Compound & System & Functional & Remark & Result \\
\hline
non-crystalline In-Ga oxide of metal composition In:Ga = 1:1 & O atom (bonded to 2 In and 1 Ga; to 3 In and 1 Ga without the defect; 2.19 Å from the defect) at an O vacancy (charge +2; the missing O was bonded to 2 In and 1 Ga; nearest metals In at 2.2 Å, In at 2.2 Å, Ga at 2.3 Å, Ga at 3.5 Å and Ga at 3.5 Å) & r2SCAN & such values missed their lab check; a learned potential made the glass & C_Q(¹⁷O) 5.31 MHz; asymmetry parameter of the nuclear quadrupole interaction 0.37 \\
SiCl4 adsorbed on hydroxylated monoclinic HfO2(-111), with 2.3 terminal OH, 2.3 bridging OH and 2.3 H2O per nm² & coverage 0.76 per nm², intact & r2SCAN+rVV10 & at best metastable, as a reacted form is lower in r2SCAN+rVV10; a bond of the surface opens & shortest bond from adsorbate Cl to surface Hf 2.62 Å; shortest bond from adsorbate Si to surface O 1.77 Å; d$_{min}$(H···Cl) for O-H···Cl hydrogen bonds donated by the surface 2.02 Å; largest change in silicon-chlorine bond length on adsorption 0.293 Å \\